compound	symmetry	case	theory	remark	shortest Zn-Se bond length at the Zn core [Å]	d_max(Zn–Se) at the Zn core [Å]	shortest Zn–Zn bond in the Zn dislocation core [Å]	max. Zn-Zn bond length, Zn core [Å]
ZnSe	F-43m	Frank partial at the edge of an interstitial-type faulted loop, (111) stacking fault bounded by 1/3⟨111⟩ partials running along ⟨110⟩, minimum-energy core found, arrayed dipoles with a core-to-core spacing of 20 Å	r²SCAN	not checked against measurements	2.39	2.63	2.38	2.54